DFT results

When thallium indium disulfide-III is calculated with r2SCAN+rVV10, the mass per unit volume is 6.71 g/cc, the signed distance to the hull of all other phases (positive above) is -44 meV/atom and the atomization energy per atom is 3.50 eV atom⁻¹. When Ca5B3N6 (No. 229) is calculated with r2SCAN+rVV10, the cell volume per atom is 14.0 Å³ per atom. When Li4CoSnO6 (No. 5) is calculated with r2SCAN+U, the net magnetization is 0.00 μB/atom. We ran r2SCAN+U on Li3Ni4O8 (No. 12) and found that its calculated minimum vertical gap between the valence and conduction bands is 0.80 eV. We ran PBE on YScSeS (No. 156) and found that its mass per unit volume is 4.80 g/cc, its signed distance to the hull of all other phases (positive above) is 106 meV/atom, its atomization energy per atom is 5.25 eV atom⁻¹ and its D(EF) is 0.64 per eV per atom. We ran PBE on Ca2Hf5O12 (No. 2) and found that its mass per unit volume is 7.94 g/cc, its signed distance to the hull of all other phases (positive above) is 26 meV/atom and its atomization energy per atom is 7.23 eV atom⁻¹. We ran PBE on CsFeF4 (Cmcm) and found that its formation energy per atom is -2.44 eV atom⁻¹. When Rb2BeCo2S4 (No. 134) is calculated with r2SCAN, the formation energy per atom is -0.97 eV atom⁻¹.